Within r²SCAN with HSE06 band edges, Fe on Li's site in Li4GeO4 in Cmcm (site 8g at 0.15 0.27 0.25, in the growth that favours it most) is found to have a defect formation energy at mid-gap of 0.98 eV.
The vacancy-vacancy pair (V_P–V_Ga) in 3C-gallium phosphide was studied in HSE06 hybrid DFT, where its double donor level (+1/+2) above Ev equals 0.06 eV, its double donor level (+1/+2) below Ec equals 2.18 eV, its donor level (0/+1) above Ev equals 0.35 eV, its donor level (0/+1) below Ec equals 1.89 eV, its transition level (−2/0) above Ev equals 1.00 eV and its transition level (−2/0) below Ec equals 1.24 eV.
The (010) surface of Ba2ErCl7 in P21/c (ending in Cl over Ba, from the bulk band edges) was studied in HSE06 hybrid DFT (remark: 4f levels left out), where its CBM depth below vacuum equals 1.46 eV.
Within HSE06 hybrid DFT, a SrTeO₃·H₂O(100) slab in P2₁/c, #14 (H-terminated, with O beneath, from the bulk band edges) is found to have an ionisation energy of 7.09 eV.
A neutral vacancy on the Sr sublattice (V_Sr) in Sr₄BaO₅ in C2/m, #12 (under Sr-rich conditions, 4i site with fractional coordinates 0.2, 0, 0.8) was studied in r2SCAN meta-GGA, where its ΔEf without atomic relaxation equals 9.19 eV and its Δμ_tot equals 2 Bohr magnetons.
a Bi₄Sr₈OF₂(103) slab in I4/mmm, #139 (SrO-terminated, with Sr beneath, from the bulk band edges) was studied in HSE06 hybrid DFT, where its ionisation energy equals 2.34 eV.
A configurationally random alloy of Bi₀.₅Al₃.₅C₃ in R3̄m, #166 was studied in r2SCAN meta-GGA (remark: The cell didn't keep the structure that is given, since its atoms moved up to 0.9 Å from their sites, so its values are those of a distorted form), where its average Al–C bond length equals 2.07 angstrom and its average Bi–C bond length equals 2.42 angstrom.
Within r2SCAN meta-GGA, a Ga₇InN₈(001) slab in Cm, #8 (Ga₂N₂-terminated, with InGaN₂ beneath, from the bulk band edges) is found to have an ionisation energy of 6.23 eV.